[N12-SX] Tl3AgH4 (#44): calculated minimum direct energy gap = 1.714 eV
[DFT-r2SCAN] Ti2Cr (I4/mmm), -1.5% biaxial strain in the (001) plane: (001) out-of-plane strain = 1.652 %
[HSEsol] C5H12N2S (#14), at 2 GPa: calculated electronic band gap = 5.06 eV
[DFT-PBEsol] Pb2SnTiO6 (#99): softest optical mode frequency at q = 0 (negative if unstable) = 28.04 cm^-1
[DFT-PBEsol] LiAgSr2Te2F2 (#115): mass per unit volume = 5.585 g/cc, average nearest-neighbour interatomic distance = 2.652 Å, lattice parameter a = 4.296 Å, cell length c = 9.394 Å, average Sr-site bond length (4 nearest neighbors) = 2.508 Å
[DFT-r2SCAN] HgSnAs2 (Cm): calculated electronic band gap = 0.00 eV
[DFT-r2SCAN] Hf3Zr3PtSb2 (#189): lattice parameter a = 7.791 Å, cell length c = 3.696 Å, mass per unit volume = 10.66 g/cc, average nearest-neighbour interatomic distance = 2.854 Å, shortest Hf–neighbor distance in the first coordination shell = 2.679 Å, distance from Hf to its farthest first-shell neighbor = 2.679 Å
[r2SCAN+D3(BJ)-ATM] SrZnGe2O6 (#148) (remark: without LO-TO splitting): ω_max(Γ) = 665 cm^-1